Relaxed structures from a DFT study of Cd on In's site at the P core of the 90° Shockley partial in InP (F-43m)

They can include metastable forms and reference structures, such as a clean host or a free molecule. Learned potentials proposed many of the starting structures, and made any amorphous part.

The defect in the dipole's cell (CdIn287P288, net moment 1 μB), relaxed in r2SCAN:
576
Lattice="20.4103 -20.5032 0.021 22.9027 20.5032 -0.0398 0 0 16.707" pbc="T T T"
P 11.417 -10.667 0.022
P 21.139 -7.263 0.001
P 28.312 -7.257 0
In 8.952 -6.374 0.015
In 23.549 -6.398 -0.002
In 30.714 -6.411 0.022
P 37.695 -3.939 0.005
P 8.854 -3.815 0.015
P 30.808 -3.849 0.006
In 3.964 -2.981 0.005
In 18.931 -2.99 -0.004
P 19.354 -0.454 -0.009
In 1.113 0.429 -0.002
In 8.18 0.42 0.042
P 36.86 2.923 -0.017
P 22.07 2.989 -0.013
In 17.376 3.901 -0.008
In 24.492 3.865 -0.017
P 17.438 6.442 0.003
P 24.6 6.42 -0.008
P 31.875 6.379 0.044
In 34.303 7.248 -0.011
In 19.832 7.282 -0.006
In 27.023 7.264 -0.003
P 12.648 9.794 -0.014
P 19.841 9.83 0.004
P 27.053 9.827 -0.007
In 15.042 10.634 0.031
In 22.237 10.694 -0.01
In 29.472 10.685 0.007
P 29.44 13.25 -0.015
P 22.183 13.251 -0.014
In 17.392 14.025 -0.001
In 24.586 14.105 -0.021
In 19.634 17.495 -0.029
P 3.548 -0.44 0.057
In 31.878 3.794 0.082
P 15.005 13.176 0.086
In 14.551 0.601 0.184
In 33.215 -3.036 0.298
P 33.969 -0.591 0.933
In 12.032 0.604 1.482
P 36.036 -0.645 1.765
P 12.75 -3.724 1.933
In 12.672 -6.308 2.031
P 30.062 -0.49 1.998
In 25.395 0.445 1.981
In 40.848 0.445 2.038
P 11.422 3.046 2.014
In 6.751 3.902 2.032
In 9.062 7.29 2.029
In 23.224 17.511 2.05
P 22.852 20.059 2.045
P 17.618 -17.509 2.086
In 20.026 -16.65 2.092
P 19.91 -14.095 2.091
P 27.082 -14.058 2.067
In 15.022 -13.275 2.095
In 22.314 -13.24 2.089
P 15.035 -10.691 2.092
P 22.286 -10.683 2.086
P 29.449 -10.675 2.076
In 31.859 -9.891 2.087
In 10.214 -9.769 2.115
In 17.461 -9.829 2.093
In 24.685 -9.818 2.086
P 31.848 -7.357 2.092
P 17.518 -7.26 2.098
P 24.725 -7.264 2.084
P 10.231 -7.18 2.102
In 19.946 -6.408 2.091
In 27.126 -6.416 2.082
P 27.235 -3.859 2.071
P 5.222 -3.817 2.105
P 20.101 -3.846 2.095
In 36.523 -3.152 2.116
In 22.528 -2.969 2.077
In 29.635 -3.028 2.084
In 7.644 -2.925 2.139
In 15.274 -2.942 2.058
P 15.88 -0.445 2.117
P 22.947 -0.428 2.053
In 4.779 0.436 2.129
In 18.265 0.433 2.099
P 4.391 2.979 2.071
P 18.502 2.985 2.08
P 25.708 2.993 2.059
In 35.53 3.701 2.072
In 28.17 3.82 2.063
In 20.9 3.855 2.079
In 13.785 3.951 2.051
P 35.503 6.309 2.065
P 21.004 6.411 2.084
P 28.242 6.392 2.08
P 13.84 6.479 2.082
In 30.674 7.245 2.133
In 16.247 7.268 2.092
In 23.406 7.28 2.082
P 16.245 9.81 2.115
P 23.436 9.839 2.082
P 30.702 9.828 2.098
In 18.637 10.662 2.094
In 25.847 10.697 2.08
P 18.587 13.211 2.097
P 25.811 13.26 2.071
In 20.97 14.087 2.077
In 28.226 14.125 2.076
P 20.84 16.642 2.06
In 34.231 -6.537 2.225
P 33.02 2.883 2.239
P 7.239 -0.383 2.252
P 34.171 -4.008 2.413
In 32.382 0.392 2.657
P 12.318 -0.428 3.873
In 28.837 0.429 4.026
In 37.083 0.413 3.989
In 11.633 -2.901 4.09
P 26.446 -0.437 4.124
P 39.574 -0.439 4.063
P 14.923 2.979 4.121
P 36.844 2.962 4.146
P 7.881 3.107 4.142
In 39.279 3.831 4.129
In 24.505 3.856 4.149
In 10.267 3.954 4.114
P 10.257 6.489 4.119
P 24.439 16.649 4.143
In 19.64 17.526 4.138
P 21.226 -17.518 4.18
In 23.621 -16.655 4.181
P 16.272 -14.109 4.178
P 23.505 -14.103 4.178
In 18.691 -13.251 4.178
In 25.897 -13.245 4.172
P 11.42 -10.684 4.194
P 18.676 -10.689 4.176
P 25.855 -10.696 4.173
In 28.251 -9.865 4.168
In 13.832 -9.776 4.171
In 21.089 -9.832 4.175
P 21.142 -7.273 4.173
P 28.252 -7.326 4.173
P 13.861 -7.188 4.151
In 30.665 -6.584 4.185
In 16.311 -6.372 4.181
In 23.548 -6.403 4.17
In 9.029 -6.249 4.193
P 30.643 -4.063 4.163
P 37.711 -3.913 4.217
P 16.43 -3.805 4.189
P 23.691 -3.846 4.164
P 9.063 -3.639 4.196
In 3.938 -2.992 4.183
In 18.9 -2.971 4.175
In 26.099 -2.984 4.157
P 3.547 -0.447 4.175
P 19.347 -0.436 4.224
In 1.136 0.435 4.153
In 14.716 0.414 4.2
In 21.786 0.437 4.167
P 22.083 2.987 4.161
P 29.355 2.95 4.18
In 17.314 3.838 4.162
P 17.408 6.393 4.18
P 24.614 6.419 4.162
P 31.876 6.352 4.242
In 34.308 7.227 4.16
In 12.654 7.298 4.169
In 19.805 7.251 4.172
In 27.035 7.279 4.163
P 12.642 9.833 4.174
P 19.829 9.805 4.178
P 27.078 9.85 4.164
In 15.053 10.616 4.213
In 22.223 10.678 4.17
In 29.499 10.732 4.176
P 22.175 13.235 4.165
P 29.507 13.316 4.159
In 17.397 14.039 4.194
In 24.575 14.093 4.157
In 31.855 3.767 4.323
P 15.029 13.151 4.269
In 8.35 0.596 4.369
In 32.933 -3.121 4.487
P 32.247 -0.635 5.141
In 10.867 0.6 5.672
P 30.164 -0.631 5.949
P 36.125 -0.502 6.144
In 29.588 -3.126 6.241
In 40.819 0.432 6.15
In 25.353 0.46 6.238
P 11.43 3.048 6.178
P 25.686 3.005 6.25
In 20.891 3.841 6.247
In 13.822 3.871 6.221
In 28.13 3.855 6.241
P 13.834 6.421 6.239
In 9.065 7.285 6.221
In 23.404 7.267 6.249
P 25.803 13.244 6.243
In 28.216 14.105 6.24
P 20.837 16.652 6.23
In 23.223 17.522 6.229
P 22.856 20.073 6.195
P 17.598 -17.518 6.263
In 20.013 -16.662 6.267
P 19.899 -14.104 6.27
P 27.083 -14.062 6.273
In 15.067 -13.23 6.268
In 22.306 -13.25 6.268
P 15.051 -10.66 6.256
P 22.277 -10.692 6.267
P 29.451 -10.675 6.26
In 31.855 -9.87 6.288
In 10.216 -9.776 6.281
In 17.477 -9.819 6.263
In 24.675 -9.828 6.259
P 17.53 -7.257 6.255
P 24.709 -7.275 6.262
P 31.846 -7.333 6.299
P 10.231 -7.185 6.278
In 19.954 -6.407 6.26
In 27.112 -6.447 6.264
In 12.67 -6.311 6.263
P 27.192 -3.895 6.26
P 5.204 -3.843 6.262
P 20.105 -3.85 6.253
P 12.74 -3.722 6.269
In 22.531 -2.978 6.254
In 36.506 -3.049 6.282
In 7.618 -2.937 6.263
In 15.247 -2.923 6.299
P 7.018 -0.439 6.313
P 22.941 -0.438 6.255
In 4.638 0.436 6.288
In 18.122 0.434 6.303
P 4.383 2.988 6.254
P 18.481 2.977 6.253
In 35.637 3.834 6.277
In 6.754 3.895 6.258
P 20.999 6.4 6.257
P 28.23 6.416 6.26
P 35.553 6.398 6.254
In 16.232 7.251 6.271
In 30.664 7.263 6.306
P 16.242 9.796 6.3
P 23.433 9.827 6.255
P 30.699 9.84 6.269
In 18.637 10.647 6.268
In 25.844 10.682 6.251
P 18.596 13.196 6.273
In 20.973 14.094 6.251
In 34.239 -6.524 6.371
P 15.655 -0.383 6.415
P 33.216 2.936 6.43
P 34.188 -3.983 6.491
In 33.841 0.458 6.835
P 10.57 -0.446 8.048
In 29.124 0.436 8.187
In 37.355 0.397 8.183
In 25.892 -13.199 8.347
P 25.874 -10.652 8.349
In 28.278 -9.814 8.346
P 13.893 -7.234 8.328
In 16.334 -6.403 8.35
P 16.482 -3.846 8.345
P 23.694 -3.838 8.346
In 18.93 -2.992 8.349
In 26.104 -2.958 8.341
In 11.275 -2.922 8.262
P 19.352 -0.455 8.343
P 39.749 -0.454 8.283
P 26.631 -0.43 8.254
In 21.761 0.441 8.326
P 7.932 2.988 8.324
P 22.068 2.988 8.34
P 29.387 2.978 8.307
P 14.991 3.109 8.336
In 39.285 3.847 8.327
In 10.289 3.906 8.278
In 17.376 3.9 8.346
In 24.489 3.865 8.337
P 10.254 6.448 8.302
P 24.597 6.421 8.345
In 34.305 7.241 8.349
In 12.656 7.257 8.327
In 19.833 7.279 8.348
P 12.649 9.795 8.339
P 27.052 9.829 8.346
In 22.238 10.693 8.344
P 22.185 13.249 8.34
P 29.44 13.251 8.337
In 24.588 14.104 8.332
P 24.46 16.661 8.315
In 19.636 17.493 8.326
P 21.218 -17.52 8.357
In 23.612 -16.654 8.361
P 16.276 -14.095 8.362
P 23.51 -14.097 8.356
In 18.694 -13.241 8.361
P 11.416 -10.674 8.375
P 18.673 -10.678 8.357
In 13.841 -9.808 8.353
In 21.087 -9.824 8.355
P 21.137 -7.263 8.354
P 28.306 -7.262 8.354
In 8.952 -6.374 8.368
In 23.548 -6.399 8.352
In 30.707 -6.425 8.378
P 30.785 -3.862 8.365
P 37.691 -3.929 8.361
P 8.854 -3.815 8.368
In 3.966 -2.98 8.358
P 3.552 -0.439 8.409
In 1.118 0.43 8.351
In 8.18 0.421 8.395
P 36.873 2.933 8.351
P 17.438 6.441 8.358
P 31.879 6.358 8.39
In 27.019 7.266 8.351
P 19.843 9.828 8.358
In 15.043 10.633 8.388
In 29.471 10.686 8.358
P 15.005 13.179 8.447
In 17.391 14.029 8.353
In 14.551 0.6 8.538
In 31.87 3.774 8.471
In 33.19 -3.08 8.652
P 33.93 -0.609 9.271
In 12.033 0.604 9.834
P 36.004 -0.625 10.113
P 12.75 -3.724 10.286
P 30.046 -0.496 10.345
In 25.381 0.448 10.338
P 17.621 -17.508 10.446
In 20.028 -16.649 10.448
P 19.91 -14.094 10.445
P 27.082 -14.058 10.421
In 22.314 -13.24 10.443
P 15.034 -10.692 10.447
P 22.285 -10.683 10.44
P 29.449 -10.676 10.43
In 31.86 -9.893 10.441
In 17.46 -9.83 10.448
In 24.684 -9.82 10.441
P 31.847 -7.359 10.446
P 24.722 -7.266 10.438
In 19.945 -6.408 10.445
In 27.123 -6.418 10.438
In 12.672 -6.308 10.384
P 27.229 -3.862 10.427
P 20.098 -3.847 10.448
In 22.525 -2.97 10.432
In 15.275 -2.942 10.412
P 22.937 -0.429 10.407
In 40.856 0.447 10.393
P 4.391 2.979 10.424
P 11.423 3.046 10.368
P 18.502 2.984 10.434
P 25.705 2.994 10.411
In 35.531 3.701 10.444
In 28.165 3.825 10.425
In 6.751 3.901 10.386
In 20.9 3.854 10.433
In 13.785 3.951 10.404
P 35.503 6.308 10.426
P 21.004 6.409 10.438
P 28.24 6.395 10.431
P 13.84 6.48 10.435
In 9.063 7.289 10.383
In 16.246 7.269 10.447
In 23.406 7.28 10.437
P 23.437 9.839 10.436
P 30.702 9.828 10.444
In 18.638 10.661 10.446
In 25.847 10.697 10.434
P 18.588 13.21 10.448
P 25.812 13.26 10.425
In 20.971 14.086 10.43
In 28.227 14.125 10.429
P 20.842 16.641 10.412
In 23.226 17.511 10.402
P 22.857 20.058 10.395
In 15.022 -13.276 10.454
In 10.214 -9.769 10.468
P 17.517 -7.261 10.452
P 10.231 -7.179 10.454
P 5.223 -3.816 10.459
In 36.508 -3.139 10.465
In 29.628 -3.033 10.453
In 7.645 -2.925 10.493
P 15.88 -0.445 10.47
In 4.78 0.436 10.483
In 18.265 0.432 10.454
In 30.674 7.246 10.479
P 16.245 9.811 10.471
In 34.226 -6.527 10.583
P 7.24 -0.382 10.605
P 33.021 2.878 10.607
P 34.159 -3.994 10.779
In 32.349 0.398 11.046
P 12.318 -0.428 12.226
In 11.634 -2.901 12.444
P 39.58 -0.44 12.406
In 28.825 0.432 12.377
In 37.084 0.405 12.396
P 21.226 -17.519 12.535
In 23.621 -16.656 12.535
P 16.272 -14.11 12.535
P 23.504 -14.104 12.532
In 18.689 -13.252 12.532
In 25.897 -13.246 12.525
P 11.42 -10.679 12.547
P 18.676 -10.69 12.531
P 25.854 -10.697 12.527
In 28.25 -9.867 12.522
In 13.833 -9.773 12.526
In 21.089 -9.833 12.529
P 21.141 -7.274 12.527
P 28.25 -7.329 12.527
P 13.862 -7.185 12.505
In 30.664 -6.587 12.541
In 16.312 -6.37 12.535
In 23.547 -6.403 12.524
In 9.029 -6.249 12.546
P 30.651 -4.071 12.518
P 16.431 -3.804 12.542
P 23.688 -3.847 12.518
P 9.063 -3.639 12.55
In 3.938 -2.993 12.537
In 18.9 -2.971 12.53
In 26.097 -2.983 12.513
P 3.548 -0.448 12.529
P 26.436 -0.436 12.475
In 1.136 0.435 12.507
In 21.786 0.437 12.525
P 14.923 2.98 12.474
P 22.083 2.987 12.516
P 29.358 2.952 12.528
P 36.838 2.957 12.515
P 7.881 3.107 12.496
In 17.315 3.838 12.516
In 39.269 3.828 12.488
In 24.506 3.856 12.505
In 10.267 3.954 12.467
P 17.408 6.393 12.533
P 24.615 6.419 12.517
P 10.257 6.489 12.473
In 34.306 7.233 12.52
In 12.654 7.298 12.523
In 19.806 7.251 12.525
In 27.037 7.279 12.518
P 12.641 9.833 12.528
P 19.829 9.805 12.531
P 27.079 9.85 12.517
In 22.224 10.678 12.524
In 29.501 10.731 12.527
P 22.175 13.235 12.518
P 29.507 13.315 12.511
In 17.395 14.042 12.541
In 24.576 14.093 12.511
P 24.439 16.649 12.496
In 19.638 17.525 12.488
P 37.71 -3.914 12.557
P 19.348 -0.436 12.579
In 14.717 0.414 12.554
P 31.87 6.369 12.585
In 15.051 10.624 12.567
P 15.025 13.158 12.624
In 8.349 0.595 12.723
In 31.862 3.788 12.701
In 32.921 -3.071 12.855
P 32.266 -0.607 13.5
In 10.866 0.6 14.026
P 30.167 -0.641 14.27
P 36.099 -0.531 14.497
In 40.815 0.426 14.505
P 11.43 3.048 14.532
P 22.855 20.072 14.548
P 17.595 -17.523 14.617
In 20.008 -16.664 14.621
P 19.899 -14.105 14.623
P 27.083 -14.062 14.626
In 22.305 -13.251 14.622
In 15.063 -13.227 14.622
P 15.053 -10.656 14.61
P 22.276 -10.693 14.62
P 29.451 -10.675 14.614
In 31.856 -9.868 14.643
In 10.217 -9.772 14.634
In 17.478 -9.817 14.617
In 24.675 -9.829 14.613
P 17.531 -7.255 14.609
P 24.709 -7.276 14.616
P 10.231 -7.182 14.631
In 19.955 -6.406 14.614
In 27.112 -6.447 14.618
In 12.671 -6.309 14.617
P 27.194 -3.897 14.613
P 5.204 -3.844 14.616
P 20.106 -3.849 14.607
P 12.741 -3.72 14.622
In 29.591 -3.127 14.59
In 22.532 -2.977 14.609
In 36.522 -3.035 14.629
In 7.617 -2.937 14.616
P 22.946 -0.438 14.612
In 4.636 0.435 14.643
In 25.361 0.459 14.599
P 4.383 2.988 14.609
P 18.482 2.977 14.607
P 25.688 3.004 14.604
In 20.892 3.842 14.601
In 35.583 3.831 14.632
In 6.754 3.895 14.612
In 13.822 3.871 14.574
In 28.135 3.85 14.593
P 13.834 6.421 14.593
P 21 6.401 14.611
P 28.233 6.414 14.613
P 35.555 6.404 14.607
In 9.065 7.286 14.575
In 16.231 7.252 14.623
In 23.406 7.267 14.604
P 23.434 9.827 14.609
P 30.698 9.845 14.622
In 18.636 10.649 14.619
In 25.846 10.682 14.605
P 18.594 13.196 14.621
P 25.803 13.243 14.597
In 20.97 14.095 14.603
In 28.217 14.103 14.594
P 20.835 16.652 14.582
In 23.22 17.522 14.582
P 31.848 -7.333 14.653
In 34.235 -6.502 14.725
In 15.248 -2.922 14.653
P 7.017 -0.439 14.667
In 18.122 0.434 14.658
In 30.666 7.269 14.658
P 16.242 9.797 14.651
P 34.195 -3.968 14.842
P 15.655 -0.382 14.769
P 33.179 2.952 14.766
Cd 33.84 0.503 15.225
P 10.57 -0.445 16.402
In 29.164 0.43 16.514
In 37.339 0.381 16.502
In 11.274 -2.922 16.616
P 39.746 -0.455 16.639
P 26.654 -0.429 16.608
In 10.289 3.906 16.632
P 21.218 -17.521 16.71
In 23.611 -16.654 16.714
P 16.275 -14.098 16.713
P 23.51 -14.096 16.709
In 18.692 -13.243 16.713
In 25.893 -13.198 16.7
P 18.674 -10.679 16.71
P 25.876 -10.65 16.702
In 13.841 -9.805 16.705
In 21.088 -9.824 16.708
In 28.28 -9.81 16.699
P 13.895 -7.231 16.682
In 16.335 -6.401 16.703
P 16.483 -3.844 16.699
P 23.699 -3.837 16.7
In 26.109 -2.954 16.693
In 21.765 0.441 16.682
P 7.932 2.988 16.678
P 29.395 2.978 16.66
P 14.991 3.109 16.689
In 39.266 3.84 16.676
P 10.254 6.447 16.655
In 12.656 7.257 16.68
P 24.457 16.662 16.669
